According to HSE06-D3(BJ) on r2SCAN+rVV10 geometries, a bilayer of α-In2Se3-type In2S3 (fourfold side up) on α-In2Se3-type In2S3 (fourfold side down) in AbBcA BaCcB stacking (under a vertical pressure of 8 GPa, sites lettered from the bottom, anions in capitals) (remark: not checked against measurements; a layer's own planes slip at some shifts, so it may keep its form only by symmetry) has a dipole potential step (upper vacuum relative to lower vacuum) of -9.1 mV.
According to HSE06-D3(BJ) on r2SCAN+rVV10 geometries, a bilayer of GaSe-type GaInS2 (S-Ga-In-S from the bottom) on HfSe2 in AbC BaaB stacking (anion positions in capital letters, lowest plane first, strained to remove the lattice mismatch) (remark: not checked against measurements) has a dipole potential step (upper vacuum relative to lower vacuum) of -445.2 mV.
At the optB86b-vdW level, a parallel bilayer of CdCl2 on GaSe in AbbA BcA stacking (sites lettered from the bottom, anions in capitals, strained to a common lattice) (remark: not checked against measurements) shows a dipole potential step (upper vacuum relative to lower vacuum) of 43.7 mV, an interlayer shear mode of rigid layers of 14.2 cm^-1 and a rigid-layer breathing mode frequency of 28.6 cm^-1.
At the rev-vdW-DF2 level, a ZrS2-supported PtSSe layer (S-Pt-Se upward) in AbC CaB registry (anion positions in capital letters, lowest plane first, strained to remove the lattice mismatch) (remark: not checked against measurements) shows a dipole potential step (upper vacuum relative to lower vacuum) of 827.8 mV.
At the optB86b-vdW level, a parallel bilayer of H-WTe2 on PtS2 in AbC CaC stacking (anion positions in capital letters, lowest plane first, strained to remove the lattice mismatch) (remark: not checked against measurements) shows a dipole potential step (upper vacuum relative to lower vacuum) of 178.5 mV.
At the optB86b-vdW level, a bilayer of GaSe-type GaInS2 (S-Ga-In-S from the bottom) on GaSe midway between AbbA BaaB and AbbA CbbC stacking (anion positions in capital letters, lowest plane first, strained to remove the lattice mismatch) (remark: not checked against measurements) shows a dipole potential step (upper vacuum relative to lower vacuum) of -349.1 mV.
At the optB86b-vdW level, a bilayer of GaSe-type Ga2SeTe (Te-Ga-Ga-Se from the bottom) on ZrSe2 midway between AbC AccA and AbC BaaB stacking (sites lettered from the bottom, anions in capitals, strained to a common lattice) (remark: not checked against measurements; rough, as the gap is nearly or fully closed) shows a dipole potential step (upper vacuum relative to lower vacuum) of 22.8 mV.
At the HSE06-D3(BJ) on r2SCAN+rVV10 geometries level, a bilayer of GaSe-type Ga2SSe (S-Ga-Ga-Se from the bottom) on ZrS2 midway between AbC AccA and AbC BaaB stacking (anion positions in capital letters, lowest plane first, strained to remove the lattice mismatch) (remark: not checked against measurements) shows a dipole potential step (upper vacuum relative to lower vacuum) of 223.6 mV.
At the HSE06-D3(BJ) on r2SCAN+rVV10 geometries level, an antiparallel bilayer of CdI2-type ZnBr2 on SnS2 midway between AbC AcB and AbC BaC stacking (sites lettered from the bottom, anions in capitals, strained to a common lattice) (remark: not checked against measurements) shows a dipole potential step (upper vacuum relative to lower vacuum) of 61.4 mV.
At the optB86b-vdW level, a bilayer of HfSSe (S-Hf-Se from the bottom) on GaSe in AbbA BaC stacking (sites lettered from the bottom, anions in capitals, strained to a common lattice) (remark: not checked against measurements) shows a dipole potential step (upper vacuum relative to lower vacuum) of -64.8 mV, an interlayer shear mode of rigid layers of 11.2 cm^-1 and a rigid-layer breathing mode frequency of 26.7 cm^-1.
According to optB86b-vdW, a parallel bilayer of GaSe-type AlSe on GaSe midway between AbbA BccB and AbbA CaaC stacking (anion positions in capital letters, lowest plane first, strained to remove the lattice mismatch) (remark: not checked against measurements) has a dipole potential step (upper vacuum relative to lower vacuum) of 32.9 mV.